Simulation summary

MgSc2N (space group P63/mmc) was studied in LDA (VWN), where its near-Fermi-level density of states (DOS, window half-width ≈ 0.2 eV) equals 1.019 states/eV per atom.
Within AM05, Au2Ge (space group Fm-3m) (on the lattice of Au2Si) is found to have a near-Fermi-level density of states (DOS, window half-width ≈ 0.2 eV) of 0.361 states/eV per atom and an average band velocity magnitude at EF of 11.33 10⁵ m/s.
TiFe4In (space group F-43m) ((111) plane strained biaxially by +2.4%) was studied in PBEsol (remark: doubtful), where its near-Fermi-level density of states (DOS, window half-width ≈ 0.2 eV) equals 0.694 states/eV per atom, its degree of spin polarisation around EF equals 7.34 %, its largest local magnetic moment (spin contribution) equals 1.812 μ_B, its MAE per atom (> 0 for easy axis) equals 0.001 meV atom⁻¹, its MCA energy density (+ easy axis, − easy plane) equals 0.010 MJ/m³ and its orbital magnetic moment of the most magnetic element equals 0.046 μ_B.
RuCrP2 (space group Pmc21) was studied in v2-sregTM, where its near-Fermi-level density of states (DOS, window half-width ≈ 0.2 eV) equals 0.753 states/eV per atom.
Within PBEsol, TaRh (space group Pm-3m) (with the lattice vectors of ScRh) is found to have a near-Fermi-level density of states (DOS, window half-width ≈ 0.2 eV) of 1.451 states/eV per atom and an average band velocity magnitude at EF of 4.262 10⁵ m/s.
NiCu6 (space group R-3) was studied in r²SCAN, where its near-Fermi-level density of states (DOS, window half-width ≈ 0.2 eV) equals 0.362 states/eV per atom, its isotropic shear modulus μ (Hill approximation) equals 63.82 GPa, its isotropic Young's modulus in the Voigt–Reuss–Hill (VRH) scheme equals 170.5 GPa, its elastic stiffness constant C11 equals 283.5 GPa, its elastic stiffness constant C12 equals 128.8 GPa and its elastic stiffness constant C13 equals 106.7 GPa.
Within HSE06, Zr6NO (space group R-3) is found to have a near-Fermi-level density of states (DOS, window half-width ≈ 0.2 eV) of 0.399 states/eV per atom.
Within HSEsol, PtPdZnGa (space group P4mm) is found to have a near-Fermi-level density of states (DOS, window half-width ≈ 0.2 eV) of 0.224 states/eV per atom and an average band velocity magnitude at EF of 9.291 10⁵ m/s.
Within MVS, Cr4Zn2CO (space group P-3m1) (remark: not the ground state; doubtful) is found to have a near-Fermi-level density of states (DOS, window half-width ≈ 0.2 eV) of 1.041 states/eV per atom.
Within PBEsol, SrCaPt4Sb4 (space group P4mm) (+1.5% biaxial strain in the (001) plane) (remark: doubtful) is found to have a near-Fermi-level density of states (DOS, window half-width ≈ 0.2 eV) of 0.507 states/eV per atom and an E(ε) − E(0) of 2.589 meV atom⁻¹.
Within PBEsol, Ti4PdCu (space group P4/mmm) is found to have a near-Fermi-level density of states (DOS, window half-width ≈ 0.2 eV) of 0.561 states/eV per atom.
HgSnBi (space group I4mm) (with the lattice vectors of InSnBi) was studied in PBEsol+D3, where its near-Fermi-level density of states (DOS, window half-width ≈ 0.2 eV) equals 0.518 states/eV per atom and its average band velocity magnitude at EF equals 10.11 10⁵ m/s.
Hf3ZrSi2Te2 (space group P3m1) was studied in PBEsol, where its near-Fermi-level density of states (DOS, window half-width ≈ 0.2 eV) equals 0.246 states/eV per atom, its isotropic shear modulus μ (Hill approximation) equals 60.65 GPa, its isotropic Young's modulus in the Voigt–Reuss–Hill (VRH) scheme equals 154.1 GPa, its elastic stiffness constant C11 equals 159.1 GPa, its elastic stiffness constant C12 equals 80.88 GPa and its elastic stiffness constant C13 equals 87.67 GPa.
Within MS-PBEl, 2Ha-TaSe2 (+1.2% strain applied along the [1-100] axis) is found to have a near-Fermi-level density of states (DOS, window half-width ≈ 0.2 eV) of 0.787 states/eV per atom.
Within PBEsol, ordered IrGa0.2Al0.8 (space group P4/mmm) is found to have a near-Fermi-level density of states (DOS, window half-width ≈ 0.2 eV) of 0.354 states/eV per atom, an isotropic shear modulus μ (Hill approximation) of 95.14 GPa, an isotropic Young's modulus in the Voigt–Reuss–Hill (VRH) scheme of 252.8 GPa, an elastic stiffness constant C11 of 329.3 GPa, an elastic stiffness constant C12 of 211.0 GPa and an elastic stiffness constant C13 of 195.1 GPa.
Within LDA (VWN), TiNbMo6 (space group P4/mmm) (+4.5% shear deformation between [110] and [001]) is found to have a near-Fermi-level density of states (DOS, window half-width ≈ 0.2 eV) of 0.613 states/eV per atom.